First-principles data

compound, space group, method, result, experiment
tetragonal Cr₂Ga₃Si, P4mm, r²SCAN, net magnetic moment 0.12 μB/atom, -
monoclinic Mg₆As, P2₁/m, r²SCAN, volume 22.6 Å³/atom, -
triclinic Si₃O₅Se, P1, "a learned potential, on a structure that the potential relaxed and DFT didn't", "volume by a learned potential, on a structure that it relaxed and DFT didn't 15.25 Å³ per atom; formation energy by a learned potential, on a structure that it relaxed and DFT didn't -2.636 eV per atom; energy above rivals by a learned potential, on a structure that it relaxed and DFT didn't 109 meV per atom", -
hexagonal Li₅Ni₄N₄, P-6m2, r²SCAN, net magnetic moment 0.00 μB/atom, -
orthorhombic Si₃N₄, Imma, HSE, calculated band gap 3.41 eV, Si3N4 (amorphous): band gap = 5.0 eV (298 K)
cubic Sc₄CoPd₃Bi₄, P-43m, r2SCAN+rVV10, formation energy -0.78 eV/atom, -
orthorhombic VSbO₄Se, P2₁2₁2, r2SCAN+U+rVV10, volume 14.6 Å³/atom, -
Nb8Mn12Be3Al, P2/m, r²SCAN, bulk modulus 104 GPa, -